Formula & Method & Result \\
\hline
dissociation of TaCl2* into TaCl* and Cl* on N-terminated ε-TaN(10-11) & rev-vdW-DF2 & breaking Ta-Cl bond distance at the TS 3.07 Å; transition-state imaginary-mode wavenumber with immobile slab atoms, sign dropped 64 cm^-1; net charge on the adsorbate at the saddle point (Bader partitioning) 0.13 e; ΔZPE‡ (forward) -0.01 eV \\
reaction Ta(CH3)3Cl2* + SiI3* → Ta(CH3)3Cl* + SiClI3* on the Si-terminated TaSi2(10-12) surface & rev-vdW-DF2 & breaking Ta-Cl bond distance at the TS 3.34 Å; TS Cl···Si distance (bond formation) 2.23 Å; transition-state imaginary-mode wavenumber with immobile slab atoms, sign dropped 100 cm^-1; net charge on the adsorbate at the saddle point (Bader partitioning) -0.93 e; ΔZPE‡ (forward) -0.02 eV \\